DFT results

With transition-state theory on optB88-vdW//r2SCAN+rVV10, we obtain for the reaction [C3H3N2]H* + HfCl4 → [C3H3N2]HfCl3* + HCl at a full inhibitor layer of imidazole (bound by imidazole + OH* → C3H3N2* + H2O; 3.3 per nm²) on amorphous HfO2 with 6.7×10¹⁴ OH/cm² (1.19 nm² surface unit cell, gas-phase pressure of 10 Pa) (remark: not checked against measurements; an unconfirmed saddle; one patch of a glass that a learned potential made; with estimated vibrations) a log10[k(250 °C)/s⁻¹] for the adsorbed precursor state reacting of -7.4.